Calculated properties

LuRu3Si2 (P6/mmm), no spin
functional: DFT (r2SCAN)
cell volume per atom: 16 Å^3/atom

LiNiSi2 (Cmcm, #63)
functional: DFT (r2SCAN)
bulk modulus B: 118 GPa

KH4F5 (C2221, #20)
functional: hybrid DFT (HSE06)
theoretical band gap Eg: 9.9 eV

K2MgFeF6 (Immm, #71)
functional: r²SCAN+U
remark: the magnetic order is undecided
maximum magnetic moment on an individual atom: 3.49 μB
μ0M: 0.00 T
energy advantage of parallel spin alignment over the best alternative arrangement: 0.0 meV per magnetic atom

La2CdAl3 (Pmm2, #25)
functional: DFT-PBEsol
cell volume per atom: 24 Å^3/atom

LaZnSb2 (P4/nmm, #129)
functional: DFT (r2SCAN)
cell volume per atom: 27 Å^3/atom

CuHfTa2S6 (P63/mcm)
functional: r²SCAN+rVV10
ΔHf: -1.2 eV per atom

Ni2TiSn (Fm-3m, #225)
functional: DFT (r2SCAN)
bulk modulus B: 173 GPa

CsLa2I5 (I4/mcm, #140), compare: mixture
functional: LDA against the same mixture
formation energy with respect to competing phases (LDA): 46 meV per atom

RbMoO2F3 (Imma, #74)
functional: r²SCAN+rVV10
net spin moment: 0.0 μB per atom

Mg2BN2Br (C2/c, #15)
functional: DFT (r2SCAN)
cell volume per atom: 15 Å^3/atom

TiMnFe (Cmcm)
functional: DFT-PBE
maximum magnetic moment on an individual atom: 0.93 μB
μ0M: 0.00 T
magnitude of the spin polarisation P at the Fermi energy: 0.0 %
energy advantage of parallel spin alignment over the best alternative arrangement: 0.0 meV per magnetic atom

Ba8Mn13Pd3O40 (P2/m, #10)
functional: hybrid DFT (HSE06)
maximum magnetic moment on an individual atom: 2.68 μB
μ0M: 0.21 T
energy advantage of parallel spin alignment over the best alternative arrangement: -37 meV per magnetic atom

La2RhIn8 (P4/mmm, #123), ISPIN = 1
functional: DFT (r2SCAN)
ΔHf: -0.6 eV per atom

RbCoO2 (I-42d, #122)
functional: r²SCAN+U
theoretical density: 4.56 g/cc
formation energy ΔEcp relative to the most competing phases: -9 meV per atom
experiment: RbCoO2 (orthorhombic, Pbca): density 4.46 g/cm³ (powder, directly measured, not X-ray density)

Cl2·2H2O (Cm, #8)
functional: r²SCAN+D4
ΔHf: -0.8 eV per atom